First-principles data

Boltzmann equation in the hybrid HSE06 predicts that HgCd2S3 (Cc, monoclinic) has a lattice thermal conductivity anisotropy ratio κ_max/κ_min at 300 K (BTE, HSE06) of 1.12, a smallest eigenvalue of κ_lat (HSE06, phonon BTE, T = 300 K) of 2.12 W/(m·K), a mean frequency-normalised phonon linewidth at 300 K from HSE06 Boltzmann transport of 2.04 % and a HSE06 lattice thermal conductivity κ_lat at 300 K, averaged over x, y and z of 2.26 W/(m·K).
r2SCAN gives Sc3AsTe2 (C2/m, monoclinic) an atomic volume of 23.9 Å3/atom.
r2SCAN predicts that Nd3As2Se (Immm, orthorhombic) has an atomic volume of 27.2 Å3/atom.
HSE06 predicts that BiZrO4 (P-1, triclinic) has a calculated band-gap energy of 2.26 eV.